First-principles data

Crystal; System; Method; Remark; Binding energy with respect to atomic H (positive = exothermic binding), q = +1 → +1 [eV]; Binding energy with respect to atomic H (positive = exothermic binding), q = 0 → 0 [eV]; Binding energy with respect to atomic H (positive = exothermic binding), q = -1 → -1 [eV]; Binding energy with respect to free atomic hydrogen (positive when bound) for EF at the valence band edge of 4H-SiC [eV]; H binding energy Eb (free-atom reference, positive if bound, EF at 4H-SiC midgap) [eV]; Binding energy with respect to free atomic hydrogen for a Fermi level at the 4H-SiC conduction-band edge (positive means favourable) [eV]
B on Si's site with added H near the interface of nitrided SiO2 on 4H-SiC(11-20); depth 1.9 Å in 4H-SiC, interface 1; r2SCAN; "one site in one model; not checked against measurements"; 3.70; 3.99; 1.24; 3.99; 3.09; 1.78